the reaction NH2* → NH* + H* on Ru(10-15) precovered with 8.9 NH per nm², 1.35 nm² cell / RPBE//rev-vdW-DF2 (remark: not checked against measurements; the layer rearranges into a higher form than its reference, and a lower one may exist) / reaction energy E_rxn, non-interacting separate adsorbates: 1.19 eV
H-terminated 4H-SiC(11-20), neutral O atom on C's site, cell area 1.07 nm² / rev-vdW-DF2//r2SCAN+rVV10 (remark: r2SCAN+rVV10 missed its lab check; the dopant has lost some of that site's bonds) / E(layer 3) − E(layer 5), negative if segregation is favourable: -0.14 eV / segregation energy from the fifth atomic layer to the top atomic layer, with that site's H gone to the gas as ½ H2 (negative if favourable): -1.43 eV
Sc-Al compound ScAl in No. 221, Ru_{Sc} center / r2SCAN / q_Bader(Ru): -3.38 e / magnetic moment on the Ru atom: 0 μB / trace of the relaxation volume tensor: -8.3 Å^3 / nearest Ru–Al separation: 2.60 angstrom
excess Ge atom dissolved in methylated organosilicate (SiCOH), one –CH3 per Si, for q = 0, averaged over cells with only the lowest-energy site of each counted / r2SCAN (remark: the glass is a bond-switching model) / QTAIM charge of Ge: 1.25 e / spin moment of the whole cell (N↑ − N↓): 0.0 μB
Ta2O5 (amorphous, 4.7 surface OH per nm²), surface O atom (bonded to 2 Ta, and to Hf of the adsorbate; 2.9 Å below the adsorbate-free surface's top heavy atom) beside intact adsorbed HfCl4, surface coverage 0.79 nm⁻² / HSE06 ΔSCF on r2SCAN+rVV10 geometries (remark: its lab check passed, but had no case like this; one small patch, and a learned potential made the glass; the surface is metastable, as it has a lower form) / O 1s BE (vs. E_vac of the adsorbate-free surface, one-point calibration to experiment): 535.74 eV / O 1s CLS relative to the substrate component: 0.42 eV
vitreous Ta3N5, reaction Ta-N + H2S → Ta-SH + H-N of one molecule with one Ta-N bond, at one 2.01 Å bond picked for a low transition state and as typical, with the attacked Ta bonded to 5 N, and the leaving N to 3 Ta at angles of 101° and 141° to the bond, before the molecule comes / r2SCAN+rVV10 (remark: a learned potential made the glass) / Bader charge on the attacked Ta atom: 2.44 e / q_Bader(leaving N): -1.58 e
rutile SnO2 in No. 136, Rh_{Sn} center, charge +1, spin 1, about D2h symmetry, nucleus: O with 1 Rh at 1.95 Å and 2 Sn at 2.14 Å, 1.95 Å from the atom with the most spin, mean of 2 alike / r2SCAN on HSE06 geometries (remark: the sign means little, as η is near 1) / ¹⁷O quadrupole coupling constant: 5.66 MHz
SiCl4 coadsorbed with a pre-existing acetylacetonate adlayer (1.9 acac per nm²) on a Ni/Si-terminated NiSi(111) slab, 1.54 nm² cell, acac: acetylacetonate / rev-vdW-DF2 / sum of net atomic Bader charges over the adsorbate: -0.02 e / adsorbate-induced work function change: 0.10 eV / highest-frequency harmonic mode of the adsorbate: 591 1/cm
amorphous oxide of In and Zn in the atomic ratio 1:5, O atom (bonded to 2 In and 2 Zn at 1.98 to 2.18 Å), pristine, quenched model 3 / HSE06 on r2SCAN geometries (remark: such values missed their lab check; a learned potential made the glass) / ¹⁷O quadrupolar coupling constant C_Q: -1.12 MHz
the reaction IrCl(CO)3* → IrCl(CO)2* + CO* on Si-terminated IrSi(011) (axes b < a < c) precovered with 7.6 CH3 per nm², 1.57 nm² cell / optB88-vdW//rev-vdW-DF2 (remark: the same calculation in rev-vdW-DF2 missed its lab check on clean surfaces' barriers; an adsorbed state may be short-lived; the layer rearranges into a higher form than its reference, and a lower one may exist) / E_TS − E_IS, with the adsorbed reactant as initial state: 1.12 eV
C on O's site with added H near the interface of amorphous SiO2 on amorphous InGaZnO4, 2.5 Å into the amorphous InGaZnO4 from interface 2 / TASK (remark: one site in one model; a metastable level in HSE06; includes a wider rearrangement of the stack; an unsure charge correction; its depth differs with its charge; the same calculation in HSE06 missed its lab check) / defect level (+2/+1) above E_V of a-InGaZnO4: 1.45 eV
reactant complex of the gas-phase protolysis Ru(Me-amd)2(CO)2 + CH3OH → Ru(Me-amd)(CH3O)(CO)2 + HMe-amd, singlet; HMe-amd: N,N'-dimethylacetamidine, Me-amd: N,N'-dimethylacetamidinate / ωB97X-D3(BJ) / Ru–N distance (bond broken in the reaction): 2.09 angstrom / Mayer bond order (MBO) of the Ru–N bond cleaved during the reaction: 0.92 / H–O distance (bond broken in the reaction): 0.98 angstrom / Mayer bond order (MBO) of the H–O bond cleaved during the reaction: 0.91 / Ru-O bond distance (bond that forms during the reaction): 4.16 angstrom / Mayer bond order for the ruthenium–oxygen bond established in the course of the reaction: 0.00
reaction Ir(MeCp)(chd)* → Ir(cyclo[C(CH2)CHCHCHCH])(chd)* + H* on Ir(211) precovered with 7.7 O per nm², 1.82 nm² cell, chd: 1,3-cyclohexadiene / optB88-vdW//rev-vdW-DF2 (remark: the same calculation in rev-vdW-DF2 missed its lab check on clean surfaces' barriers) / transition-state energy referenced to the vapour-phase reactant: -1.01 eV
aqueous reaction of HF2⁻ and NH4⁺ with SiH(OH)2-NHSiH3 (a model cluster for Si3N4) that breaks the Si–N bond, extra explicit H2O: 3, etchant: 1 mol/L, preassociated, mechanism: associative / ωB97M-V/C-PCM//B3LYP-D4 (remark: this method missed its lab check) / ΔG of the product complex vs. separated reactants (25 °C): -24.2 kJ/mol
clean monoclinic HfO2(001) surface, intact adsorbed AlMe2Cl, surface coverage 0.95 nm⁻² / r2SCAN on r2SCAN+rVV10 geometries (remark: the surface is metastable, as it has a lower form; a bond of the surface opens) / vacuum level (VL) shift due to the adsorbate, referenced to the adsorbate-free surface: 0.32 eV
gaseous Y(NHMe)3⁻, doublet, anion of: tris(methylamido)yttrium / ωB97X-D3(BJ) / E_ZPE: 4.264 eV
free-standing (100) slab of tetragonal (P42/nmc) Hf0.5Zr0.5O2 with 8 cation layers, Miller indices referred to a 3.6 × 3.6 × 5.2 Å cell, alternating Hf and Zr planes, 5 H2O adsorbed per 37 Å² cell on each surface / r2SCAN+rVV10 (remark: not checked against measurements; it may have no barrier to the lower form; only metastable) / mean bond length in cation plane 1 from each surface, averaged over both sides: 2.109 angstrom / mean bond length in cation plane 2 from each surface, averaged over both sides: 2.152 angstrom / mean bond length in cation plane 3 from each surface, averaged over both sides: 2.147 angstrom / mean bond length in cation plane 4 from each surface, averaged over both sides: 2.150 angstrom
gaseous SiH2(C2H4), name: (ethylene)dihydridosilicon / binary-encounter-Bethe (BEB) theory on G0W0 levels//ωB97X-D3(BJ) (remark: not checked against measurements) / electron-impact TICS at 10 eV: 0.108 Å² / electron-impact TICS at 12 eV: 0.608 Å² / electron-impact TICS at 15 eV: 1.82 Å² / electron-impact TICS at 20 eV: 4.22 Å² / electron-impact TICS at 30 eV: 7.55 Å² / electron-impact TICS at 50 eV: 9.85 Å²
amorphous In2O3, O atom (bonded to 3 In at 2.05 to 2.11 Å), defect-free, quenched sample 5 / HSE06 on r2SCAN geometries (remark: such values missed their lab check; a learned potential made the glass) / ¹⁷O quadrupolar coupling constant C_Q: 5.66 MHz
acetic-acid-assisted wet-etch step in which water cleaves the Si-O bond of Si(OSiH3)2F-OSiH3, a cluster representing SiO2, with 3 extra explicit water molecules and 1 M etchant, via an associative route / LC-ωPBE-D3(BJ)/SMD//B3LYP-D4 (remark: this method missed its lab check) / Gibbs free energy barrier at 25 °C (largest rise from the reactants or any preceding minimum): 58.9 kJ/mol / log10 of the per-bond transition state theory rate in s⁻¹ at 25 °C in 1 M etchant: 2.5
gas-phase abstraction Ni(Me-amd)2 + CH3 → Ni(CH3NC(CH2)NCH3)(Me-amd) + CH4, Me-amd: N,N'-dimethylacetamidinate / transition-state theory with Eckart tunneling on PBE0-D3(BJ)//ωB97X-D3(BJ) (remark: not checked against measurements) / log10 of the bimolecular rate constant in cm³/(molecule·s) at 100 °C (high-pressure limit): -16.4 / log10 of the bimolecular rate constant in cm³/(molecule·s) at 200 °C (high-pressure limit): -15.8 / log10 of the bimolecular rate constant in cm³/(molecule·s) at 300 °C (high-pressure limit): -15.4 / log10 of the bimolecular rate constant in cm³/(molecule·s) at 400 °C (high-pressure limit): -15.0
hydroxylated wurtzite ZnO(0001), with 5.6 bridging OH per nm², C atom (in C2H5; bonded to 3 H and C) of reacted AlEt3 (split into C4H10Al (on O) and C2H5 (on Zn)), coverage 0.92 per nm² / PBEsol ΔSCF on r2SCAN+rVV10 geometries (remark: not checked against measurements; the slab has an unscreened polarization field; other products may be lower) / C 1s core-level shift with respect to C bound to 3 H and one C in gas-phase triethylaluminum: -2.71 eV
sinoite (Si2N2O), H_{i}–N_{O} complex, most stable geometry for each charge state / HSEsol (remark: not checked against measurements) / relaxation volume ΔV_rel of the 0 charge state: 0.5 Å^3 / dE_f/dε for biaxial strain in the (001) plane, tension positive, q = 0: -32 meV/% / strain coefficient of the formation energy for uniaxial stress along [100], tension positive, charge state q = 0: -37 meV/%
GaAs (110) surface, otherwise clean, reaction H* + H* → H2(g) (recombinative desorption) at two bonded surface atoms (Ga-H and N-H), 1.35 nm² supercell / transition-state theory on ωB97M-V//r2SCAN+rVV10 (remark: r2SCAN+rVV10 missed its lab check on barriers) / log10 of k in 1/s for the activated step at a temperature of 400 °C: -2.4 / log10 of k in 1/s for the activated step at a temperature of 550 °C: 0.4 / log10 of k in 1/s for the activated step at a temperature of 700 °C: 2.4
GaN (gallium nitride), N_{i}–Mn_{Ga} complex, charge -1, Cs symmetry, local vibrational mode: the 3rd highest of 3, in a phonon gap / r2SCAN (remark: its lab check passed, but had no case like this) / harmonic frequency: 436 1/cm / harmonic vibrational frequency with the defect's ¹⁴N replaced by ¹⁵N: 431 1/cm / ω_harm (¹⁴N → ¹⁵N at an N 1.43 Å from the defect N): 430 1/cm
amorphous oxide of Ga and Zn in the atomic ratio 1:2, Ga atom (bonded to 4 O; 3.55 Å from the defect) at an O vacancy holding one H (charge -1; as H on metal; the missing O was bonded to 1 Ga and 3 Zn; nearest metals Ga at 1.7 Å, Zn at 1.9 Å, Zn at 2.1 Å, Zn at 2.3 Å and Ga at 3.5 Å) / r2SCAN (remark: not checked against measurements; a learned potential made the glass; metals trap two of the electrons, and in HSE06 such forms are almost never as stable as charge +1; without the cell's charged background, about 0.2 eV higher per unit of positive charge; with the core hole its sign may differ) / initial-state chemical shift of the Ga 1s binding energy from its mean in the defect-free film: 0.23 eV / change in the atom's initial-state Ga 1s binding energy on introducing the defect: -0.01 eV
GaAl3P4 in P-43m, interstitial As, an ordered alloy / r2SCAN / QTAIM charge of the As atom with the defect in the +1 charge state: -0.20 e / QTAIM charge of the As atom with the defect in the -1 charge state: -1.29 e
W on an interfacial Si site (coincidence interface, Si-terminated CoSi2(111) / Ta-terminated WC-type TaN(0001)), areal solute density 1/0.86 nm⁻², commensurate 7:12 surface cells, θ = 10.9°, ε(TaN) = -2.2%, -2.2% / PBEsol (remark: not checked against measurements; an idealized interface, with no sites tried inside the TaN; may depend strongly on the coverage; the solute relaxes over 1 Å off that site) / solute segregation energy to the energetically preferred site from a substitutional site in bulk CoSi2 (negative if bound): -0.31 eV
amorphous-phase InGaZnO4, Ga atom (neighbours O at 1.86, 1.90 and 1.90 Å; H at 1.54 Å; nearest metal Ga at 3.16 Å; 1.54 Å from the defect) at an O vacancy with one H 2.3 Å away (charge -1; as H on metal; the missing O was bonded to 1 In and 2 Ga; the metals nearest to the vacant site are Ga at 1.5 Å, Zn at 1.6 Å, Zn at 2.3 Å, Ga at 2.5 Å and Ga at 3.0 Å) / r2SCAN ΔSCF (remark: not checked against measurements; a learned potential made the glass; metals trap two of the electrons, and in HSE06 such forms are almost never as stable as charge +1; without the cell's charged background, about 0.2 eV higher per unit of positive charge) / Ga 2p binding energy relative to the average for gallium in the defect-free film: 0.16 eV
gaseous TiOI2, name: diiodooxotitanium / binary-encounter-Bethe (BEB) theory on G0W0 levels//ωB97X-D3(BJ) (remark: not checked against measurements) / ionization rate constant K_iz for Maxwellian electrons at T_e = 2 eV: 6.6e-16 m³/s / ionization rate constant K_iz for Maxwellian electrons at T_e = 3 eV: 5.1e-15 m³/s / ionization rate constant K_iz for Maxwellian electrons at T_e = 5 eV: 3e-14 m³/s / ionization rate constant K_iz for Maxwellian electrons at T_e = 10 eV: 1.3e-13 m³/s
OH/NH-terminated β-Si3N4(0001) (6.0 OH/nm², 6.0 NH/nm²), etch step (*N)2(*NH)Si(OH) + HF(g) + HF(g) → (*N)(*NH)SiF(OH) + *NH + HF(g) (HF breaking the Si-N back bond (to *N), with a second HF as the proton's relay), cell area 1.50 nm² / r2SCAN+rVV10 (remark: not checked against measurements; a better way to the gas may need less; the surface is metastable, as it has a lower form) / E_des of the gaseous product: 0.59 eV
C dangling bond with three Si back-bonds and added SH near the SiO2 interface on the polar faces of 4H-SiC, 1.0 Å into the 4H-SiC from its (000-1) carbon-face interface with SiO2 (interface 2) / HISS (remark: one site in one model; the site was built around H, so may be tight; a lower structure may be missing; its depth differs with its charge; not checked against measurements) / passivation reaction energy (negative if exothermic) exchanging atoms with orthorhombic S8 and H2 molecules (Fermi level at mid-gap of 4H-SiC): 0.33 eV / reaction energy for defect + H2S → passivated defect + 1/2 H2 (negative if exothermic), Fermi level at midgap of 4H-SiC: 0.83 eV